Computed values

We ran r²SCAN+rVV10 on a wurtzite Al$_{0.67}$Sc$_{0.33}$N(0001) film sandwiched between Ti-terminated TiC(111) electrodes under short-circuit conditions (8 cation layers, cation-ordered alloy with the minority species in zigzag chains, rocksalt-structured TiC strained into lattice match with the film, sharp-interface monodomain model, layers indexed from the interface at the tail of P) (remark: not checked against measurements; the electrode is strained by up to 7.1%) and found that its DOS(E$_F$) of cation plane 7 is 0.027 per eV per cation and its DOS(E$_F$) of cation plane 8 is 0.10 per eV per cation.
We ran r²SCAN+rVV10 on a shorted capacitor of polar (Pca21) Hf0.5Zr0.5O2 (001) between Pt(111) electrodes (8 cation planes thick, ordered alloy, fcc Pt strained to fit the film, abrupt single-domain model, polarization counted from cubic fluorite, polarized from bottom to top, with one O moved from the film's outermost layer into the electrode at the top interface, one per 53 Å², neutral cell, planes counted from the interface that the polarization points away from) (remark: not checked against measurements; the electrode is strained by up to 5.7%) and found that its DOS(E$_F$) of cation plane 7 is 0.0044 per eV per cation and its DOS(E$_F$) of cation plane 8 is 0.052 per eV per cation.
We ran r²SCAN+rVV10 on a P4mm BaTiO$_3$(001) ferroelectric capacitor with SrO-terminated SrRuO$_3$(001) top and bottom electrodes in short circuit (13 cation planes thick, ending in TiO2, cubic perovskite SrRuO3 strained to fit the film, abrupt single-domain model, planes counted from the interface that the polarization points away from) (remark: not checked against measurements) and found that its DOS(E$_F$) of cation plane 7 is 4.1e-05 per eV per cation, its DOS(E$_F$) of cation plane 8 is 1.9e-06 per eV per cation, its DOS(E$_F$) of cation plane 9 is 0.00026 per eV per cation, its DOS(E$_F$) of cation plane 10 is 3.1e-05 per eV per cation, its DOS(E$_F$) of cation plane 11 is 0.0037 per eV per cation and its DOS(E$_F$) of cation plane 12 is 0.0012 per eV per cation.
We ran r²SCAN+rVV10 on a short-circuited MoN(0001)/AlN(0001)/MoN(0001) capacitor with a wurtzite film and N-terminated electrodes (8-cation-layer film, MoN (NiAs structure) strained to the film lattice, abrupt monodomain model, polarization pointing from the first layer to the last) (remark: not checked against measurements; an electrode reconstructed) and found that its DOS(E$_F$) of cation plane 7 is 0.0035 per eV per cation and its DOS(E$_F$) of cation plane 8 is 0.0076 per eV per cation.
We ran r²SCAN+rVV10 on a shorted capacitor of tetragonal (P4mm) KNbO3 (001) between VO2-ended SrVO3(001) electrodes (17 cation planes thick, ending in KO, cubic perovskite SrVO3 strained to fit the film, abrupt single-domain model, planes counted from the interface that the polarization points away from) (remark: not checked against measurements) and found that its DOS(E$_F$) of cation plane 7 is 2e-05 per eV per cation, its DOS(E$_F$) of cation plane 8 is 0.00059 per eV per cation, its DOS(E$_F$) of cation plane 9 is 1.8e-05 per eV per cation, its DOS(E$_F$) of cation plane 10 is 0.0016 per eV per cation, its DOS(E$_F$) of cation plane 11 is 4.7e-05 per eV per cation and its DOS(E$_F$) of cation plane 12 is 0.0053 per eV per cation.
We ran r²SCAN+rVV10 on the Ag(001)/P4mm-PbTiO$_3$(001)/Ag(001) junction in short circuit (17 cation planes thick, ending in TiO2, fcc Ag strained to fit the film, abrupt single-domain model, planes counted from the interface that the polarization points away from) (remark: not checked against measurements; the electrode is strained by up to 5.0%) and found that its DOS(E$_F$) of cation plane 7 is 0.00015 per eV per cation, its DOS(E$_F$) of cation plane 8 is 0.00012 per eV per cation, its DOS(E$_F$) of cation plane 9 is 0.0065 per eV per cation, its DOS(E$_F$) of cation plane 10 is 0.0010 per eV per cation, its DOS(E$_F$) of cation plane 11 is 0.13 per eV per cation and its DOS(E$_F$) of cation plane 12 is 0.0037 per eV per cation.
When a wurtzite AlN(0001) film sandwiched between Al-terminated NiAl(001) electrodes under short-circuit conditions (8-cation-layer film, NiAl (CsCl structure) strained to the film lattice, abrupt monodomain model, polarization pointing from the first layer to the last) is calculated with r²SCAN+rVV10 (remark: not checked against measurements; the electrode is strained by up to 6.0%), the DOS(E$_F$) of cation plane 7 is 0.0054 per eV per cation and the DOS(E$_F$) of cation plane 8 is 0.033 per eV per cation.
When the Pt(111)/wz-GaN(0001)/Pt(111) heterostructure under short-circuit conditions (single-domain film of 8 cation layers, sharp interfaces, fcc Pt electrodes strained to the film lattice, layer 1 at the interface P points away from) is calculated with r²SCAN+rVV10 (remark: not checked against measurements), the DOS(E$_F$) of cation plane 7 is 0.013 per eV per cation and the DOS(E$_F$) of cation plane 8 is 0.029 per eV per cation.
We ran r²SCAN+rVV10 on a wurtzite GaN(0001) film sandwiched between N-terminated NbN(111) electrodes under short-circuit conditions (8 cation layers, rock-salt NbN strained to match the film, abrupt interfaces, single domain, layers numbered along the polarization direction) (remark: not checked against measurements) and found that its DOS(E$_F$) of cation plane 7 is 0.0015 per eV per cation and its DOS(E$_F$) of cation plane 8 is 0.011 per eV per cation.
We ran r²SCAN+rVV10 on a polar o-phase (Pca21) Hf$_{0.5}$Zr$_{0.5}$O$_2$ (001) layer between two grounded Si-terminated MoSi$_2$ (001) contacts (8 cation planes thick, ordered alloy, tetragonal MoSi2 strained to fit the film, abrupt single-domain model, polarization counted from cubic fluorite, polarized from bottom to top, with one O vacancy in the outermost layer at the bottom interface, one per 53 Å², neutral cell, planes counted from the interface that the polarization points away from) (remark: not checked against measurements) and found that its DOS(E$_F$) of cation plane 7 is 0.0086 per eV per cation and its DOS(E$_F$) of cation plane 8 is 0.11 per eV per cation.
We ran r²SCAN+rVV10 on the Mo(110)/wz-AlN(0001)/Mo(110) heterostructure under short-circuit conditions (12 cation planes thick, bcc Mo strained to fit the film, abrupt single-domain model, planes counted from the interface that the polarization points away from) (remark: not checked against measurements) and found that its DOS(E$_F$) of cation plane 7 is 8.2e-07 per eV per cation, its DOS(E$_F$) of cation plane 8 is 4.9e-06 per eV per cation, its DOS(E$_F$) of cation plane 9 is 5.4e-05 per eV per cation, its DOS(E$_F$) of cation plane 10 is 0.00049 per eV per cation, its DOS(E$_F$) of cation plane 11 is 0.0040 per eV per cation and its DOS(E$_F$) of cation plane 12 is 0.024 per eV per cation.
When a (001)-oriented polar orthorhombic HfO$_2$ film (space group Pca2_1) between two short-circuited IrAl(110) electrodes (t = 8 cation planes, IrAl (CsCl type) strained to film, abrupt, single-domain, P relative to Fm-3m fluorite, planes numbered along +P) is calculated with r²SCAN+rVV10 (remark: not checked against measurements), the DOS(E$_F$) of cation plane 7 is 0.0036 per eV per cation and the DOS(E$_F$) of cation plane 8 is 0.053 per eV per cation.